Simulation summary

An O atom (bonded to 1 In and 3 Zn; 3.69 Å from the defect) at an O vacancy holding two H (charge 0; as two H on metals; the missing O was bonded to 2 In and 2 Zn; nearest metals Zn at 1.9 Å, In at 2.1 Å, In at 2.2 Å, Zn at 3.0 Å and Zn at 3.3 Å) in a-In-Zn-O (cation ratio In:Zn = 1:2) was studied in HSE06 on r2SCAN geometries (remark: such values missed their lab check; a learned potential made the glass), where its ¹⁷O QCC (C_Q) equals -3.23 MHz.
the aqueous equilibrium [In(NO3)(H2O)5]²⁺ ⇌ [In(NO3)(OH)(H2O)4]⁺ + H⁺ (ligand, in any protonation state: nitrate) was studied in r2SCAN-D4/SMD//B3LYP-D4 with 12 explicit outer waters (remark: the same calculation in ωB97M-V/SMD missed its lab check; the method's mean absolute error on like measurements is 2.6 log units), where its pKa (25 °C) equals -0.9.
the reaction cod* + O* → cyclo[CCH2CH2CHCHCH2CH2CH]* + OH* on Ir(211) (cod: 1,5-cyclooctadiene) was studied in optB88-vdW//rev-vdW-DF2 (remark: not checked against measurements), where its ΔEr (each adsorbed species calculated separately) equals 0.00 eV.
Within rev-vdW-DF2, the band of the Si-O stretch of OH bonded to In and Si (mixed with the motion of the slab's own bonds; one mode per cell) at the reacting site after the step O-H* + InMe3 → O-InMe2* + CH4 on alpha-cristobalite SiO2 (101) surface carrying 4.9 × 10¹⁴ single silanols/cm² (supercell cross-section 1.6 nm²) (remark: such values missed their lab check in r2SCAN+rVV10; the product may have lower forms) is found to have a harmonic vibrational frequency of 832 1/cm.
the surface reaction NH3(ads) + O(ads) → NH2(ads) + OH(ads) on Ru(0001) was studied in RPBE//rev-vdW-DF2, where its energy barrier measured from the isolated adsorbed reactants equals 1.13 eV.
Within optB88-vdW//rev-vdW-DF2, rhombohedral VF3 (R-3c) (remark: not checked against measurements; open d shells are described poorly without a U) is found to have an E_form of -3.1 eV/atom. Experiment gives it a formation enthalpy of -1297 kJ/mol, or -3.3606 eV/atom (298.15 K).
Within r2SCAN+rVV10, HfO2:Mn (Pca2₁, 9.38% cation-site substitution, 4.69% of O sites vacant for charge balance) (zero stress, single Hf29Mn3O61 SQS, single domain, axis 1 ∥ long axis, axis 3 ∥ P (fluorite reference)) (remark: not checked against measurements; the polar phase is strongly distorted) is found to have an elastic stiffness constant C11 of 320 GPa, an elastic stiffness constant C22 of 391 GPa, an elastic stiffness constant C33 of 405 GPa, an elastic stiffness constant C23 of 127 GPa, an elastic stiffness constant C13 of 98 GPa and an elastic stiffness constant C12 of 120 GPa.
Within rev-vdW-DF2, adsorbed AlHF on Al-terminated RuAl(100) (remark: this method missed its lab check) is found to have a formation energy referenced to solid aluminum and HF gas of -2.10 eV.
Within scalar-relativistic r2SCAN, an isolated H⁰–Al⁰ atom pair (lowest-energy electronic solution found) is found to have an energy gap between the two lowest electronic configurations found at 0.6 Å of 0.12 eV, an energy gap between the two lowest electronic configurations found at 0.7 Å of 0.47 eV, an energy gap between the two lowest electronic configurations found at 0.8 Å of 0.69 eV, an energy gap between the two lowest electronic configurations found at 0.9 Å of 0.85 eV and an energy gap between the two lowest electronic configurations found at 1 Å of 0.96 eV.
An ordered monolayer of the amine C12H27N (R-NH2 → RNH2*, R = dodecyl) on clean monoclinic ZrO2(-111) was studied in rev-vdW-DF2 (remark: this kind of calculation missed its lab check), where its grafting density that minimizes the energy per molecule (candidates 2.25 and 4.51) equals 2.25 molecules/nm².
the splitting of surface-bound Si2H6 into 2 surface-bound SiH3 fragments on molybdenum(110) with a pre-existing bromine coverage of 3.6 atoms per nm² (cell cross-section 1.12 nm^2) was studied in rev-vdW-DF2 (remark: not checked against measurements; it may split as it lands; an adsorbed state may be short-lived), where its ΔEr (each adsorbed species calculated separately) equals -2.21 eV.
the gas-phase dissociative ionization e⁻ + Si(NMe2)2(OiPr) → Si(NMe2)(OiPr)⁺ + NMe2 + 2 e⁻ was studied in ωB97M-V//ωB97X-D3(BJ) (remark: not checked against measurements), where its thermochemical threshold Eth(0 K) equals 9.67 eV.